Computed values

Compound	System	Theory	Remark	Result
gaseous Si(allyl)Cl3	name: (allyl)trichlorosilane	ωB97M-V//ωB97X-D3(BJ)	-	change in the cation's energy on relaxing from the neutral's geometry -0.53 eV
amorphous gallium zinc oxide (2:1 Ga:Zn) with one O replaced by N	at an O site originally bonded to Ga at 1.86 Å, Ga at 1.92 Å, Ga at 2.02 Å	HSE06 (relaxed in HSE06)	a learned potential made the glass; not checked against measurements, and a related check on crystals missed; one site in one model	reaction energy of filling the O vacancy (negative if favourable) (from ½N2, charge 0 when empty and -1 when filled, Fermi level at the conduction band minimum) -0.94 eV; reaction energy of filling the O vacancy (negative if favourable) (from ½N2, charge +2 when empty and -1 when filled, Fermi level at the conduction band minimum) -1.39 eV